{"compound": "monoclinic Ta5C2N3", "space_group": "Cm", "system": "substitutional niobium impurity at the tantalum site (site 5 of 5), 1 in every 15 substituted", "method": "r2SCAN+SOC", "remark": "doubtful: it includes the strain energy of another functional's geometry", "substitution energy [eV]": 0.04}
{"compound": "tetragonal Sr2Ir3AgSn4", "space_group": "P-4m2", "system": "substitutional copper impurity at the silver site, 1 in every 4 substituted", "method": "MACE-MPA-0 (machine-learned potential)", "substitution energy [eV]": -0.05}